Calculated properties

Cu in Fm-3m, solute Co on the (111) surface, unreconstructed, with the A step (close-packed, with a square microfacet), on the vicinal (557) surface with terraces 12.4 Å wide, one Co per 7.6 Å of step, with Co attached to the step as an adatom / DFT-PBEsol / magnetic moment of Co 1.8 μB